Computed values

Compound	Symmetry	Functional	Computed band gap E_g [eV]
Tl2PbO4	Fd-3m	r²SCAN	1.53
ZnGaON	Pmc21	HSE06	1.78